formula & symmetry & system & functional & electron affinity [eV] \\
\hline
AgAlTeS & I212121 & (011) surface, ending in Ag over Te, from the bulk band edges & r²SCAN+rVV10 & 4.0 \\